| formula | functional | remark | minimum bond length from adsorbed-species hafnium to surface nitrogen [Å] | shortest bond between an Hf atom of the adsorbate and an Hf atom of the surface [Å] | minimum bond length from adsorbed-species nitrogen to surface hafnium [Å] | maximum Hf-N bond length within the adsorbate [Å] | d(C–N) in the adsorbate [Å] |
|---|---|---|---|---|---|---|---|
| Hf(HN(CH3)2)(NH2) adsorbed on Hf/N-terminated HfN(100) | rev-vdW-DF2 | the program warned about an electronic state | 2.12 | 3.11 | 2.30 | 2.34 | 1.48 |